Mn₃B₄ (space group Immm), -2.4% biaxial strain in (100), no Poisson relaxation by DFT (r2SCAN) → DOS near EF (about ±0.2 eV) 0.347 states/eV per atom, spin polarization ratio near the Fermi energy 3.16 %, max. atomic spin moment ms 2.244 μ_B; vs experiment: unstrained Mn3B4 (orthorhombic, Immm): ordered moment 0.44 μB (for Mn, 4.2 K, Mn II site)
Cu₂Ni (space group Cmcm) by r2SCAN+rVV10 (remark: doubtful: it includes the strain energy of another functional's geometry) → heat of formation 0.04 eV per atom